an unsupported c-HfO₂(111) film (P4̄3m, 5 cation layers) (at +1.5% biaxial strain, bare, held to its symmetry) was studied in one-shot HSE06 on r2SCAN+rVV10 orbitals and geometries (remark: not checked against measurements; keeps its phase only while its symmetry is held; the k-mesh can miss a band edge), where its EA (bulk band edge, positive polar face) equals 2.24 eV and its χ (bulk CBM, P⁻ surface) equals 2.19 eV. Within r2SCAN+rVV10, a freestanding (010)-oriented monoclinic ZrO₂ (P21/c) thin film with a thickness of 6 cation layers (with 2 HCl taken up on each face per 27 Å² cell) (remark: not checked against measurements; sensitive to the arrangement of H; the k-mesh can miss a band edge) is found to have a bulk-referenced electron affinity (average of the two surfaces) of 4.38 eV. a freestanding (100)-oriented Hf₀.₅Zr₀.₅O₂ thin film 6 cation layers thick, cut from the ferroelectric orthorhombic Pca2_1 phase (polar axis c, Hf and Zr in alternate planes, with 2 H2O taken up on each face per 26 Å² cell) was studied in r2SCAN+rVV10 (remark: not checked against measurements; sensitive to the arrangement of H; the k-mesh can miss a band edge), where its EA (bulk band edge, positive polar face) equals 1.60 eV and its χ (bulk CBM, P⁻ surface) equals 1.51 eV.